* (110) Ge2 Mo1 Si2 W1 surface [P4/mmm], thickness t = 9.2 Å: DFT-HSE06 N(E) within ~0.2 eV of E_F 0.400 states/eV per atom
* (110) Cu2 Pt1 surface [I4₁/amd], thickness t = 7.8 Å: DFT-PBEsol N(E) within ~0.2 eV of E_F 0.635 states/eV per atom